Simulation summary

Formula & Symmetry & System & Functional & Remark & Result \\
\hline
orthorhombic BaCaSe$_3$Zn & No. 63 & point defect V$_{\mathrm{Se}}^{0}$ (6-fold site), 36-atom supercell & r2SCAN+D3(BJ) & - & calculated widest DOS gap near the Fermi level E$_F$ 1.850 eV; calculated E$_{LUMO}$ − E$_{HOMO}$ 1.850 eV \\
GaAlB2P4 & Cm & neutral P-on-Ga antisite, 32-atom cell & r2SCAN+D3(BJ) & - & calculated widest DOS gap near the Fermi level E$_F$ 0.429 eV; calculated E$_{LUMO}$ − E$_{HOMO}$ 0.429 eV \\
triclinic Cl$_6$ISe$_6$W & No. 2 & point defect P$_{\mathrm{Se}}$ (site 3 of 3), 1 in every 12 substituted & rVV10 & - & substitution energy 0.34 eV \\
NaNiO2 & Pmmn & (100) surface, 7.0 Å film & r2SCAN+rVV10 & - & surface energy per unit area 2.11 J m-2 \\
hexagonal Sb$_3$SeZr$_5$ & No. 193 & point defect V$_{\mathrm{Zr}}^{0}$ (5-fold site), 36-atom host supercell, chemical potentials taken from the elemental phases & OFR2 & doubtful: it includes the strain energy of another functional's geometry & E$_f$ 1.12 eV \\
monoclinic Ca$_3$Ga$_5$ & No. 11 & point defect Si$_{\mathrm{Ga}}$ (site 1 of 3), 1 in every 20 substituted & WC & doubtful: it includes the strain energy of another functional's geometry & substitution energy 0.01 eV \\
cubic Au$_7$Rh & No. 225 & point defect Ag$_{\mathrm{Au}}$ (next to 12 Au), 1 in every 28 substituted & SOGGA11 & doubtful: it includes the strain energy of another functional's geometry & substitution energy -0.23 eV \\
La2S2Po & P-3m1 & - & SOGGA & - & bulk modulus B$_0$ 58 GPa \\
(100) orthorhombic BaCoSi$_2$ surface & No. 59 & film thickness 9.7 Å & DFT (r2SCAN) & - & surface energy per unit area 1.09 J m-2 \\
rhombohedral Pb$_4$SSe$_4$Sn & No. 160 & - & rev-vdW-DF2 & doubtful: the gap is so narrow that the bands may be crossed or inverted & calculated bandgap energy 0.14 eV \\
monoclinic ordered AgGaS$_{0.5}$Te$_{1.5}$ & No. 5 & - & DFT-PBEsol & - & formation energy -0.28 eV atom⁻¹ \\
ZrGe & Cmcm & (010) surface, 15.1 Å film & HSEsol+SOC & doubtful: it includes the strain energy of another functional's geometry & surface energy per unit area 1.71 J m-2 \\